DFT results

r2SCAN+rVV10 gives the reaction GeH2(g) + Cl* → GeH2Cl* (insertion in a surface bond) at a surface Si atom on Si(110)-Cl surface (1.25 nm² slab cell) (remark: not checked against measurements; includes the strain of a crowded layer) an energy barrier measured from the adsorbed state of 0.51 eV, an ETS relative to separated reactants of 0.05 eV, a reverse activation barrier Ea(rev) of 0.33 eV and an effective energy barrier (largest climb from any state to any later state on the path) of 0.51 eV.